According to DFT-r2SCAN, CoCuSc [Imma] has a bare plasma frequency ω$_{pl}$ of 3.55 eV, a Fermi velocity v$_{F}$ (rms) of 3.81 ×10⁵ m/s, an interconnect figure of merit ρλ of 15.6 ×10⁻¹⁶ Ω m², a minimum unscreened plasma frequency of 3.41 eV, an ω$_{p}$,max of 3.62 eV and a resistivity–mean free path product along the best axis of 15.1 ×10⁻¹⁶ Ω m².
At the DFT-r2SCAN level, the 151Eu Mössbauer effect in EuO$_{6}$RuSr$_{2}$ [P2$_{1}$/c] shows an isomer shift (IS) at the Eu site relative to EuF$_{3}$ of 2.5 mm/s.
According to DFT-r2SCAN, Co$_{9}$La$_{2}$Sc [R$\bar{3}$m] has a cobalt 3d occupation number per atom of 7.8 and a centre of gravity of the occupied Co 3d states with respect to the Fermi energy of -2.53 eV.
At the DFT-r2SCAN level, IrSe$_{2}$Te [P1] shows a selenium 4p occupation number per atom of 4.2 and a centre of gravity of the occupied Se 4p states with respect to the Fermi energy of -4.14 eV.
According to DFT-r2SCAN, Ca2CoGa6 [P-3m1] has a Ca 3d projected DOS at the Fermi level (states/eV per Ca atom) of 0.27, a Co 3d projected DOS at the Fermi level (states/eV per Co atom) of 1.14, a Ga 4s projected DOS at the Fermi level (states/eV per Ga atom) of 0.054 and a Ga 4p projected DOS at the Fermi level (states/eV per Ga atom) of 0.27.
According to DFT-r2SCAN, Ca5CuGa4 [P4/mmm] has a zz component of the Cu electric-field-gradient tensor in its principal axis system of -0.54 ×10²¹ V/m², a η$_{Q}$(Cu) of 0.00, a magnitude of the Cu quadrupole coupling constant of 2.86 MHz and a frequency of the uppermost Cu NQR line of 1.43 MHz.
At the r2SCAN with spin–orbit coupling level, KLaSe$_{2}$ [R$\bar{3}$m] shows a r2SCAN E$_{g}$ w/ SOC of 2.50 eV.
At the DFT-r2SCAN level, U3Ni5Al19 [Cmcm] shows an average Bader charge of U of 0.96 e, an average Bader charge of Ni of -3.65 e and an average Bader charge of Al of 0.81 e.
At the DFT-HSE06 level, C2H3CuN4 [P21/c] shows a calculated band gap E$_{g}$ of 4.03 eV.
At the DFT-r2SCAN level, AlCrO$_{6}$Rh [P4$_{2}$nm] shows a μ_Cr of 1.51 μ_B and a μ_Rh of -0.61 μ_B.
At the r2SCAN+rVV10 level, (H$_{3}$O)$_{4}$(SO$_{4}$)$_{2}$·9H$_{2}$O [Cm] shows an electron m* at 11° relative to [10$\bar{1}$] of 0.54 m_0, an electron m* at 15° relative to [101] of 0.55 m_0 and a m$_{e}$* along b of 0.57 m_0.
According to r2SCAN+rVV10, C$_{14}$H$_{16}$N$_{6}$NiO$_{4}$S$_{2}$ [P$\bar{1}$] has an E_above_hull of 182 meV atom⁻¹, an E$_{coh}$ per atom of 4.84 eV/atom and a crystallographic density D$_{x}$ of 1.72 g/cm^3.
At the r2SCAN+rVV10 level, C$_{26}$H$_{24}$CuF$_{2}$N$_{4}$O$_{8}$ [P$\bar{1}$] shows a carbon 2p occupation number per atom of 2.6, a mean energy of the filled carbon 2p states measured from the valence band edge of -5.14 eV, an oxygen 2p occupation number per atom of 4.8, a mean energy of the filled oxygen 2p states measured from the valence band edge of -3.70 eV, a fluorine 2p occupation number per atom of 5.3 and a mean energy of the filled fluorine 2p states measured from the valence band edge of -5.94 eV.
At the DFT-r2SCAN level, O$_{6}$PoRb$_{6}$ [R$\bar{3}$] shows an energy separation between the two highest valence bands of 0.00 eV.
At the DFT-r2SCAN level, Ca$_{2}$CuIr$_{2}$ [Immm] shows an average Bader charge of Ca of 1.36 e, an average Bader charge of Ir of -1.26 e and an average Bader charge of Cu of -0.21 e.
According to DFT-r2SCAN, CrMn$_{2}$Si [Fm$\bar{3}$m] has an average Bader charge of Mn of 0.27 e, an average Bader charge of Cr of 0.39 e and an average Bader charge of Si of -0.93 e.